Calculated properties

formula	space group	system	method	result
hexagonal yttrium disilicide	-	in the YGa$_{2}$ lattice	LDA	density of states N(E) averaged over approximately E$_{F}$ ± 0.2 eV 0.612 states/eV per atom; mean magnitude of the group velocity on the Fermi surface 6.711 10⁵ m/s
orthorhombic PtPdSn$_{8}$	C222	+2% axial strain in the [100] direction	PBEsol	density of states N(E) averaged over approximately E$_{F}$ ± 0.2 eV 0.339 states/eV per atom; strain energy 2.345 meV atom⁻¹; uniaxial tensile stress (negative in compression) 1.852 GPa
monoclinic CoNi$_{3}$Ag$_{2}$Sn$_{2}$	Pm	-	r²SCAN	density of states N(E) averaged over approximately E$_{F}$ ± 0.2 eV 0.562 states/eV per atom; spin polarization P close to the Fermi level -24.67 %; maximum site-projected spin moment 1.833 μ_B
hexagonal Pd$_{6}$GeSi$_{2}$	P$\bar{6}$	-	PBEsol	density of states N(E) averaged over approximately E$_{F}$ ± 0.2 eV 0.232 states/eV per atom
orthorhombic Au$_{3}$Cu$_{3}$Sn$_{2}$	Amm2	applied [001]–[100] shear of +1.12%	r²SCAN	density of states N(E) averaged over approximately E$_{F}$ ± 0.2 eV 0.245 states/eV per atom
hexagonal AgAl	P$\bar{6}$m2	-	SCAN	density of states N(E) averaged over approximately E$_{F}$ ± 0.2 eV 0.245 states/eV per atom; mean magnitude of the group velocity on the Fermi surface 10.12 10⁵ m/s
LiSc	P4/nmm	P4/nmm order with 50% unlike pairs	r2SCAN+D3(BJ)	density of states N(E) averaged over approximately E$_{F}$ ± 0.2 eV 1.180 states/eV per atom; energy per atom referenced to the P4/nmm-ordered phase with 17% unlike pairs 97.25 meV atom⁻¹
Sr2RuNbO6	C2/m	+2% uniaxial strain along [010]	PBE	density of states N(E) averaged over approximately E$_{F}$ ± 0.2 eV 0.314 states/eV per atom; spin polarization P close to the Fermi level -82.14 %; maximum site-projected spin moment 0.796 μ_B
rhombohedral IrNiSi$_{4}$	R$\bar{3}$m	under 2.5 GPa pressure	WC	density of states N(E) averaged over approximately E$_{F}$ ± 0.2 eV 0.215 states/eV per atom
rhombohedral PdCo$_{3}$	R$\bar{3}$m	-	rSCAN	density of states N(E) averaged over approximately E$_{F}$ ± 0.2 eV 0.927 states/eV per atom; mean magnitude of the group velocity on the Fermi surface 3.313 10⁵ m/s; spin polarization P close to the Fermi level -70.44 %; maximum site-projected spin moment 2.003 μ_B
PbSi3C2Ge2	Cm	+0.5% biaxial strain in the (001) plane	RPBE	density of states N(E) averaged over approximately E$_{F}$ ± 0.2 eV 0.247 states/eV per atom
VWS4	P-6m2	-	LDA (VWN)	density of states N(E) averaged over approximately E$_{F}$ ± 0.2 eV 0.505 states/eV per atom; maximum site-projected spin moment 0.003 μ_B